DFT results

* lithium fluoride: GGA-PBEsol PBEsol work of adhesion Wad of the interface with Li(001) 0.07 J m-2